Formula	System	Method	Remark	Result
InEt3 adsorbed on α-cristobalite SiO2(101) with 4.9 single silanols per nm²	coverage 0.61 per nm², intact	rev-vdW-DF2//r2SCAN+rVV10	the same calculation in r2SCAN+rVV10 missed its lab check	adsorption energy (negative if bound) -0.86 eV
NMe3 adsorbed on fluorinated monoclinic HfO2(-111), with 18.3 F per nm²	coverage 0.76 per nm², intact	r2SCAN+rVV10	not checked against measurements; the surface is metastable, as it has a lower form; a bond of the surface opens	adsorption energy (negative if bound) -1.17 eV
SiMe3(NMe2) adsorbed on bare α-Al2O3(0001)	coverage 0.73 per nm², intact	RPBE-D3//r2SCAN+rVV10	not checked against measurements	adsorption energy (negative if bound) -2.26 eV
Mo(110) with adsorbed TiCl4 and no other surface species or termination layer	coverage 0.89 per nm², intact	r2SCAN+rVV10	this method missed its lab check; partly dissociated, with a bond stretched by over 18%; at best metastable, as a reacted form is lower in r2SCAN+rVV10	adsorption energy (negative if bound) -3.96 eV
HF/Si(111):H, with each top-layer Si bonded to a single H	coverage 0.87 per nm², intact	RPBE-D3//r2SCAN+rVV10	not checked against measurements	adsorption energy (negative if bound) -0.11 eV
Ir(C2H4)2(acac) adsorbed on Ir(111)	acac: acetylacetonate	rev-vdW-DF2	this method missed its lab check	adsorption energy (negative if bound) -2.49 eV; formation energy (against Ir(s), CH4(g), H2O(g) and H2(g)) 8.03 eV
adsorbed CHICO on Ru(0001)	-	RPBE//rev-vdW-DF2	the same calculation in rev-vdW-DF2 missed its lab check; some starts fell apart, so it may be short-lived	adsorption energy (negative if bound) -1.82 eV; formation energy (against H2O(g), CH4(g), HI(g) and H2(g)) 2.97 eV